Simulation summary

We ran DFT-LDA on MgSbS₂I in C2/m (remark: doubtful) and found that its conduction-band effective mass is 0.33 mₑ.
We ran SevenNet-l3i5 (machine-learned potential) on Rb₂ZnI₃Cl in Immm and found that its formation energy is -1.26 eV atom⁻¹.
We ran DFT-LDA on H₂SeCl in P1 (remark: doubtful) and found that its mean atomic volume is 16.6 A^3/atom.
When HfMg₅ in Cmmm is calculated with DFT (r2SCAN), the ρ_calc is 3.786 g/cm³, the mean distance to the closest neighbouring atom is 3.051 Å, the a is 4.402 Å, the unit-cell parameter b is 12.98 Å, the c lattice constant is 4.605 Å and the average Mg-site bond length (12 nearest neighbors) is 3.146 Å.
When MgPt₂Ni in Cmmm is calculated with AM05, the mean atomic volume is 13.8 A^3/atom.
We ran PBEsol+SOC on L12 MnPt₃ and found that its DOS near EF (about ±0.4 eV) is 0.826 states/eV per atom, its maximum spin magnetic moment on a single atom is 3.653 μB and its max. abs. orbital moment on a single atom is 0.019 μB. Experimentally, MnPt3 (Pm-3m) has an ordered moment of 3.64 μB (Cu3Au type, for Mn).
We ran DFT (PBEsol) on BaTa₂As₂O₁₁ in R3̄m (biaxial ε∥ = -2.4%, (112̄0) plane) and found that its strain-induced change in total energy is 8.355 meV atom⁻¹ and its half-trace of the in-plane stress tensor (compression negative) is -3.706 GPa.
When Ti₂RuSi₂ in C2/m is calculated with rSCAN, the theoretical band gap is 0.00 eV.